r²SCAN+rVV10 gives the reaction F* + SiMe3(NMe2) → NMe2* + SiMe3F (SiMe3(NMe2) = (dimethylamino)trimethylsilane) on F-terminated amorphous SiO$_2$ (4.1 F nm⁻²) (1.45 nm² periodic slab model) (remark: one patch of a glass that a learned potential made; the slab has a lower form) a Si–F separation at the saddle point for the bond that forms of 1.82 Å, a N–Si separation at the saddle point for the bond that forms of 1.82 Å, a F–Si separation at the saddle point for the bond that breaks of 1.87 Å, a Si–N separation at the saddle point for the bond that breaks of 2.16 Å and a lower bound for the imaginary normal-mode frequency of the first-order saddle point of 75 cm-1.
r²SCAN+rVV10 predicts that the etch step (*Ge)(*GeH)(*Si)SiH + HF(g) + H2O(g) → (*Ge)(*GeH)(*Si)SiF + H2(g) + H2O(g) (HF replacing H, with H2O as the proton's relay) on Si$_{0.5}$Ge$_{0.5}$(100)-2×1 capped with one H per dimer atom (initial bond lengths at one Si site: Si–H 1.49 Å, Si–Si 2.36 Å, Si–Ge 2.40 and 2.45 Å, cell area 1.22 nm²) (remark: one random arrangement of the alloy) has a silicon-fluorine distance in the transition-state geometry, for the bond that forms of 1.76 Å, an oxygen-hydrogen distance in the transition-state geometry, for the bond that forms of 0.99 Å, a H-H distance at the transition state (a bond that the reaction forms) of 1.12 Å, an interatomic F-H distance in the activated complex (bond cleaved by the reaction) of 1.73 Å, an interatomic O-H distance in the activated complex (bond cleaved by the reaction) of 1.14 Å and an interatomic Si-H distance in the activated complex (bond cleaved by the reaction) of 1.62 Å.
r²SCAN+rVV10 gives the etch step (*Si)3Si• + CH3F(g) → (*Si)3SiF + CH3(g) (the dangling bond taking F from CH3F) on (111)-oriented silicon in which every top surface atom carries one H atom (lateral cell size: 1.15 nm²) a Si-F distance at the transition state (a bond that the reaction forms) of 2.01 Å, a fluorine–carbon separation in the transition state for the bond that breaks of 1.66 Å and a lower bound on the wavenumber of the unstable (imaginary) mode at the TS of 716 cm-1.
r²SCAN+rVV10 predicts that the etch step (*N)2(*NH)SiF + PF5(g) → (*N)2SiF2···*NH(PF4) (PF5 adding across the Si-N back bond (to *NH)) on β-Si3N4(0001) with 6.0 NH2 and 6.0 NH per nm² (1.50 nm² cell) (remark: other bonds change too; the saddle covers only a later part of the step) has a Si-F distance at the transition state (a bond that the reaction forms) of 1.89 Å, a N-P distance at the transition state (a bond that the reaction forms) of 1.69 Å and a fluorine–phosphorus separation in the transition state for the bond that breaks of 2.41 Å.